Computed values

| Crystal | Symmetry | System | lab value | Method | Remark | Result |
|---|---|---|---|---|---|---|
| Ta$_2$TiC$_3$ | No. 71 | - | - | BLYP | doubtful: it includes the strain energy of another functional's geometry | E$_{form}$ -0.84 eV atom⁻¹ |
| CeFeSi (1 0 0) | No. 129 | 4.0 Å thick film | - | DFT (PBE) | - | net spin moment 0.00 μ_B/atom |
| WTaS3Se | P3m1 | As substituting for Se, 1 in 4 | - | DFT-LDA | doubtful: it includes the strain energy of another functional's geometry | energy of substitution 1.58 eV |
| wurtzite GaN | No. 186 | - | band gap = 3.44 eV (wurtzite, 300 K) | hybrid DFT (HSE06) | - | calculated bandgap 3.25 eV |
| zinc-blende CdS | F-43m | (110) surface, 12.4 Å film | CdS (P63mc): electron affinity = 432 kJ/mol, or 4.48 eV (300 K) | DFT (r2SCAN) | - | conduction band minimum below the vacuum level 4.26 eV |
| TiIn | P-6m2 | (11-20) surface, 4.6 Å film | - | DFT (PBEsol) | - | WF 3.97 eV |
| C40 MoSi$_2$ (0001) | - | 4.4 Å thick film | MoSi2 (I4/mmm): work function = 4.73 eV | DFT (PBEsol) | - | WF 4.32 eV |
| TaNS | No. 129 | - | - | DFT (r2SCAN) | - | G$_{Hill}$ 78.97 GPa; modulus of elasticity (Hill average) 211.8 GPa; elastic stiffness c11 328.8 GPa; elastic stiffness c12 190.9 GPa; elastic stiffness c13 143.4 GPa; elastic stiffness c33 382.4 GPa |
| Sc$_3$C$_2$F (11-20) | No. 164 | 8.3 Å thick film | - | DFT (PBEsol) | - | avg. NN distance r$_{NN}$ 2.157 angstrom; slab thickness between the outermost nuclei 6.452 angstrom; minimum nearest-neighbour distance 2.066 angstrom |
| Ba$_4$Ti$_2$PtO$_{10}$ | No. 64 | neutral Ti vacancy (V$_\text{Ti}$), 34-atom simulation cell, with respect to the elemental phases | - | DFT (PBEsol) | - | formation energy 12.81 eV |
| ordered Hf$_{0.6}$Zr$_{0.4}$S$_2$ | No. 12 | - | - | PBE+D3(BJ) | doubtful | electron effective mass 0.58 m_e |
| SrAg2 | Imma | (110) surface, 10.3 Å film | - | DFT (PBE) | - | avg. NN distance r$_{NN}$ 2.965 angstrom; slab thickness between the outermost nuclei 9.495 angstrom; minimum nearest-neighbour distance 2.795 angstrom |